Experiment gives bulk TiAl3 (phase not stated) a band gap of 0 eV (metallic, no gap). With DFT (LDA), we obtain for D022 titanium trialuminide(1 0 0) (d_slab = 9.5 Å) a calculated band gap of 0.00 eV.